[LDA] monoclinic NiPdAg3 in P2/m, 4 GPa: total magnetic moment per atom = 0.0 μ_B/atom